Calculated properties

According to HSE06, the Mg(Hf)-N(O) complex in monoclinic HfO2 (charge +2, spin 1/2, on the O site with 3 Hf at a mean 2.08 Å, about C1 symmetry, nucleus: Hf with 7 O at 2.04 to 2.25 Å, 3.06 Å from the atom with the most spin) (remark: the isotropic part lacks core polarization) has a principal ¹⁷⁷Hf hyperfine value (smallest in size) of 23.1 MHz, a principal ¹⁷⁷Hf hyperfine value (middle in size) of 23.3 MHz and a principal ¹⁷⁷Hf hyperfine value (largest in size) of 32.4 MHz.
At the HSE06 level, the Va(O)-Va(O) complex in HfSiO4 (I41/amd) (charge -3, spin 1/2, about C1 symmetry, nucleus: Hf with 6 O at 2.19 to 2.68 Å and 1 Hf at 3.06 Å, with the most spin) (remark: hardly checked against measurements for such a metal; the orbital term is left out, and may be large; the isotropic part lacks core polarization) shows a principal ¹⁷⁷Hf hyperfine value (smallest in size) of -27.3 MHz, a principal ¹⁷⁷Hf hyperfine value (middle in size) of -31.4 MHz and a principal ¹⁷⁷Hf hyperfine value (largest in size) of -59.3 MHz.